Simulation summary

vdW-DF3-opt1 run on AsNS2F6 (space group C2/m) finished: calculated smallest direct gap = 2.388 eV
DFT-PBEsol run on MoCo₂ (space group I4₁/amd) finished: E_form = 0.02 eV per atom
r2SCAN-L run on Hf₂TaS₂Se₄ (space group Cm) (remark: doubtful: it includes the strain energy of another functional's geometry) finished: E_form = -1.34 eV per atom
MS0 run on Ba₂AgIn₇ (space group P-4m2) finished: density of states within about 0.2 eV of the Fermi energy = 0.365 states/eV per atom
DFT-PBEsol run on HfAg (space group P4/nmm) finished: E_form = -0.15 eV per atom
DFT-r2SCAN run on Lu2SbO2 (space group I4/mmm) finished: bulk elastic modulus = 85 GPa
DFT-PBEsol run on Mn₅Ir₄ (space group I4/mmm), at 6 GPa (remark: not the ground state; doubtful: the run may have ended in a false, metastable or unconverged electronic or spin state) finished: volume change = -6.162 %
r2SCAN+rVV10 run on Ge (germanium) (space group C2/m) finished: calculated energy gap = 0.00 eV